DFT results

1. Pd2BaSb2 [I4/mmm]: r2SCAN+rVV10 crystal density 8.02 g/cc, energy relative to competing phases 12 meV per atom, cohesive energy 4.20 eV/atom, density of states at the Fermi level 0.39 per eV per atom